First-principles data

Compound	Space group	System	Theory	Remark	Result
clean Cu(111)	-	reaction NMe2* → NMe* + CH3* (ligand's decomposition on a metal; following HNMe2 → NMe2* + H), 0.88 nm² cell	r2SCAN+rVV10	not checked against measurements	reaction energy ΔE 0.28 eV; reaction energy for forming the product at the most favorable site found 0.22 eV
barium and tantalum co-doped Hf<sub>0.5</sub>Zr<sub>0.5</sub>O<sub>2</sub>, antipolar orthorhombic phase (Pbca), at 6.25% and 12.5% of cation sites, respectively	-	stress-free, one quasi-random Hf13Zr13Ta4Ba2O64 cell	DFT-LDA	not checked against measurements	energy above the polar orthorhombic phase (Pca2_1) -18.5 meV per formula unit
InGaZnO<sub>4</sub> quenched into the amorphous state at 270 K ps⁻¹	-	O atom (bonded to 1 In, 1 Ga and 1 Zn; 3.48 Å from the defect) at an O vacancy with one H 4.0 Å away (charge -1; as H on metal; the missing O was bonded to 2 In and 1 Ga; the metals nearest to the vacant site are Zn at 1.7 Å, In at 2.0 Å, In at 2.5 Å, Zn at 3.0 Å and Ga at 3.5 Å)	HSE06 on r2SCAN geometries	such values missed their lab check; a learned potential made the glass; it may ionize in a larger cell; metals trap two of the electrons, and in HSE06 such forms are almost never as stable as charge +1; the sign means little, as η is near 1	NQCC C_Q for ¹⁷O 3.87 MHz
trigonal W<sub>2</sub>C	P-31m, #162	diffusion of interstitial N, at rest N takes a site of C and pushes that atom out, at the highest saddle for diffusion within the (001) plane, N next to 4 W	DFT (r2SCAN)	-	vibrational quantum of N for the lower of two modes orthogonal to the reaction coordinate (rigid host) 49 meV; higher N vibrational frequency ħω normal to the jump path in a rigid host lattice 108 meV
Au-doped Σ11 (332)[1-10] symmetric tilt grain boundary in bcc Mo	-	one solute atom per 0.93 nm²	DFT (r2SCAN)	only its sign was checked against measurements	solute-induced change in the work of separation per solute atom in the Rice-Wang model, lowest-energy site on either fracture surface (negative = embrittling) -0.74 eV; segregation-induced change in ideal work of fracture per unit area, solute at its most stable site on either fracture surface -0.13 J m-2
α-cristobalite SiO<sub>2</sub>(101) slab terminated by 4.9 single Si–OH groups per nm² of surface	-	etch step (*CH2)SiF(CH3)2 + HF(g) + H2O(g) → *CH3 + H2O(g) + SiF2(CH3)2(g) (HF breaking the last Si-C back bond, with H2O as the proton's relay), 1.63 nm² cell	rev-vdW-DF2//r2SCAN+rVV10	r2SCAN+rVV10 missed its lab check on barriers	E<sub>a</sub> (from the adsorbed state) 1.92 eV; E(TS) − E(separated reactants) 0.65 eV; E(TS) − E(adsorbed products) 2.70 eV
bixbyite Y<sub>2</sub>O<sub>3</sub>	-	Zr–Si complex (Zr<sub>Y</sub>–Si<sub>Y</sub>), in its lowest form at each charge	DD-r2SCAN	the pair may not be bound; not checked against measurements	ΔV<sub>rel</sub> (q = +2, E<sub>F</sub> = E<sub>V</sub>) -19.1 Å³; V<sub>rel</sub> (q = +2, E<sub>F</sub> = CBM) -9.7 Å³; lowest (most negative or least positive) strain derivative of the formation energy among defect orientations, (001) biaxial tension, charge state +2, Fermi level at the valence band maximum 138 meV/%; largest (most positive) strain derivative of the formation energy among defect orientations, (001) biaxial tension, charge state +2, Fermi level at the valence band maximum 211 meV/%; minimum ∂E<sub>form</sub>/∂ε over orientations, uniaxial tension along [110] with lateral relaxation, charge state +2, Fermi level at E<sub>v</sub> 24 meV/%; formation energy change per unit tensile strain under [110] uniaxial stress, highest value over orientations, q = +2, E<sub>F</sub> at the valence band maximum 100 meV/%
CuI	F-43m	in shear on (111) along [1-10], other stresses relaxed	DFT (PBEsol)	the same calculation in r2SCAN missed its lab check; another distortion may set in much earlier	ideal shear strength (ISS) taken as the first peak in true stress 2.78 GPa
clean Pd(111)	-	F atom (bonded to 2 Pd of the surface) of reacted ClF3 (split into Cl (on Pd) and 3 × F (on Pd)), coverage 0.95 per nm²	PBEsol ΔSCF on r2SCAN+rVV10 geometries	not checked against measurements; other products may be lower	ΔE<sub>B</sub>(F 1s) + Φ(adsorbate-free surface), relative to the average over 3 F bonded to Cl in gaseous ClF<sub>3</sub> -5.74 eV
SnSSe/ZrSe<sub>2</sub> heterobilayer (top/bottom) in AbC/BaC stacking, upper layer S-Sn-Se bottom to top	-	sites lettered from the bottom, anions in capitals, strained to a common lattice	optB86b-vdW	not checked against measurements	E<sub>v</sub> vs. top-surface vacuum level -5.499 eV; conduction-band minimum (CBM) measured from the upper-surface vacuum level -5.308 eV
amorphous In-Ga oxide (In:Ga = 2:1)	-	In atom (bonded to 5 O at 2.08 to 2.29 Å), defect-free, quenched sample 7	DFT (r2SCAN)	such values missed their lab check, which had only other elements; a learned potential made the glass	¹¹⁵In C_Q 252 MHz; EFG asymmetry parameter η 0.76
gaseous FeCl(CO)3	-	name: tricarbonylchloroiron	binary-encounter-Bethe (BEB) theory on G0W0 levels//ωB97X-D3(BJ)	not checked against measurements; a ground state's spin is unsure	electron-impact ionization rate constant (Maxwellian EEDF, T<sub>e</sub> = 2 eV) 4.3e-16 m³/s; electron-impact ionization rate constant (Maxwellian EEDF, T<sub>e</sub> = 3 eV) 3.1e-15 m³/s; electron-impact ionization rate constant (Maxwellian EEDF, T<sub>e</sub> = 5 eV) 1.9e-14 m³/s; electron-impact ionization rate constant (Maxwellian EEDF, T<sub>e</sub> = 10 eV) 9.8e-14 m³/s